Q: What does PBEsol give for neutral indium on the tellurium site (In_{Te}) in hexagonal Y₁₀In₃Te₃ in P6̄2m (32-atom simulation cell)?
A: The density of states within about 0.4 eV of the Fermi level is 0.874 states/eV per atom.

Q: What does PBEsol give for an yttrium-on-lanthanum substitution (Y_{La}) in tetragonal La₂Rh₄AgSb₃ in P4̄m2 (1 out of 8)?
A: The density of states within about 0.4 eV of the Fermi level is 0.610 states/eV per atom.

Q: What does r2SCAN give for tetragonal WPt₃Ag₂ in P4/mmm?
A: The volume is 16.0 Å³/atom.

Q: What does PBEsol give for a neutral missing cesium atom (v_{Cs}) in monoclinic CsGaSe₂ in C2/c (32-atom simulation cell) (remark: doubtful)?
A: The net spin moment of the cell is 0.181 μB and the largest spin moment on one atom is 0.015 μB.

Q: What does HSE06 give for a (112̄0)-oriented film of TaNi₂P₂ (ca. 15 Å thick, in the ordered crystal's own setting, outermost Ni sites occupied by Co)?
A: The net magnetic moment is 0.17 μB/atom.

Q: What does r2SCAN give for Rh substituting for Ir in IrAs3 in Im-3 (1 in 8)?
A: The substitution energy is 0.00 eV.

Q: What does r2SCAN give for neutral yttrium on the palladium site (Y_{Pd}) (next to 4 Ca and 8 Pd) in tetragonal CaYPd₆ in P4/mmm (relative to the pure elements, supercell of 32 atoms)?
A: The formation energy is -0.86 eV.

Task: estimate the PBEsol+DMFT result for cubic RhPS in P2₁3.
Answer: largest lasting moment of a d shell in the paramagnet 0.000 μB and largest instantaneous moment of a d shell 1.174 μB

Q: What does HISS give for a (010)-oriented monoclinic K₂Li₃Br₅ surface in C2/m (6.3-Å-thick slab)?
A: The ionization energy is 7.04 eV.

Q: What does MACE-MPA-0 (machine-learned potential) give for cubic Cr₄Ru₈Be₃Sn in Pm3̄m?
A: The shear modulus (Hill average) is 88.87 GPa, the Young's modulus (Hill average) is 232.8 GPa, the highest zone-centre vibration of the computed cell is 373.6 cm⁻¹, the energy of mixing from CrRu2Sn and CrRu2Be in the Fm-3m structure is 43.74 meV/atom, the Poisson's ratio (Hill average) is 0.310 and the longitudinal speed of sound in a polycrystal is 5.819 km/s.

Task: estimate the mBEEF result for a palladium-on-silicon substitution (Pd_{Si}) in tetragonal Hf₃Si₂ in P4/mbm (1 out of 12) (remark: doubtful: it includes the strain energy of another functional's geometry).
Answer: substitution energy 0.85 eV

Task: estimate the PBEsol+DMFT result for monoclinic Mn₂CoO₆ in C2/m (remark: not the ground state).
Answer: largest lasting moment of a d shell in the paramagnet 2.927 μB and largest instantaneous moment of a d shell 3.141 μB

Q: What does BLYP give for a neutral cadmium interstitial (Cdᵢ) in monoclinic Cd₄SSe₃ in Pm (relative to the pure elements, supercell of 32 atoms) (remark: doubtful: it includes the strain energy of another functional's geometry)?
A: The formation energy is 2.46 eV.

Task: estimate the r2SCAN result for neutral niobium on the manganese site (Nb_{Mn}) in tetragonal NbMnRu₂ in P4/mmm (32-atom simulation cell).
Answer: density of states within about 0.4 eV of the Fermi level 0.494 states/eV per atom, spin polarisation near the Fermi level 48.87 %, net spin moment of the cell 29.46 μB and largest spin moment on one atom 3.907 μB

Task: estimate the r2SCAN result for a neutral indium interstitial (Inᵢ) in trigonal Y₃PtAuAgIn₃ in P3 (relative to the pure elements, supercell of 27 atoms).
Answer: formation energy 2.42 eV

Q: What does r2SCAN give for monoclinic Sc₄SbTeS₃ in Cm?
A: The volume is 22.9 Å³/atom.

Q: What does PBEsol give for hexagonal YAsO₄ in P6₂22?
A: The formation energy is -2.19 eV/atom.

Task: estimate the HSE06 result for Ag substituting for Au (14-fold site) in Mg4Au3As in R-3m (1 in 12).
Answer: density of states within about 0.4 eV of the Fermi level 0.246 states/eV per atom

Q: What does HSE12s give for a (110)-oriented orthorhombic Ti₃Ge surface in Cmcm (10.0-Å-thick slab)?
A: The density of states within about 0.2 eV of the Fermi level is 0.705 states/eV per atom.

Q: What does vdW-DF3-opt2 give for a nanosheet of trigonal TiP₂O₆F₂ in P3̄ (2 layers thick)?
A: The ionization energy is 8.74 eV.

Task: estimate the SOGGA result for the (110) surface of CaPtZn3 in Cmcm (15.4 Å film) (remark: doubtful: it includes the strain energy of another functional's geometry).
Answer: surface energy 1.12 J/m2

Q: What does r2SCAN give for full-Heusler Ba₂AuSb?
A: The bulk modulus is 34 GPa.

Task: estimate the HSE06 result for a (112̄0)-oriented trigonal Zr₃NbAl₂C₂ surface in P3m1 (4.8-Å-thick slab).
Answer: density of states within about 0.2 eV of the Fermi level 0.417 states/eV per atom

Task: estimate the rev-vdW-DF2 result for trigonal La₃Rh₉B₂Ge in P3̄m1.
Answer: density of states within about 0.4 eV of the Fermi level 0.577 states/eV per atom